Computed values

We ran r²SCAN+U on ReTiBa2O6 (Pmma) and found that its formation energy is -2.91 eV/atom. When RhVO4 (P-421m) is calculated with r²SCAN+rVV10, the formation energy is -1.89 eV/atom.